First-principles data

Crystal, Space group, Case, Functional, Surface formation energy [J/m²]
spinel ZnSc₂S₄, -, (100) surface plane, r2SCAN+rVV10, 0.84
TiNb₇, I4/mmm, (112) surface plane, DFT-LDA, 2.51
CaPd₄Ga₆, P6̄m2, (101̄0) surface plane, r²SCAN, 1.01
Ni15ZnSi24, P3m1, "(10-13) surface, no spin", r²SCAN, 1.61